When a Hf atom (in Cl3Hf; bonded to 3 Cl, and to 3 O of the surface) of the adsorbed product of the step O-H* + HfCl4 → O-HfCl3* + HCl on 4H-SiC(0001) with each outermost Si capped by one OH (adsorbed at a surface density of 1.02 × 10¹⁴ per cm²) is calculated with r2SCAN on r2SCAN+rVV10 geometries (remark: an idealized termination; the product may have lower forms), the atoms-in-molecules (AIM) charge on Hf in the ground state is 2.52 e, the final-state Bader charge of Hf, including the core-hole charge is 2.57 e and the Bader electrons gained by the adsorbate upon core-hole creation (overestimates the charge transfer) is 0.35. When the reaction Ru(acac)2(CO)2* → Ru(CH3C(O)CHC(CH2)O)(acac)(CO)2* + H* on Ru(0001) precovered with 12.6 Si per nm² (1.59 nm² cell, acac: acetylacetonate) is calculated with r2SCAN+rVV10//rev-vdW-DF2 (remark: the same calculation in rev-vdW-DF2 missed its lab check on clean surfaces' barriers; the surface itself rearranges; an adsorbed state may be short-lived; the layer has a lower arrangement that the search missed; the barrier may be far too high, as the path may not begin at the reactant's lowest pose; the layer rearranges into a lower form than its reference; the search may have missed a lower arrangement of the layer; only an estimate, as no saddle converged), the forward barrier E<sub>a</sub>,fwd, referenced to the adsorbed reactant is 0.31 eV.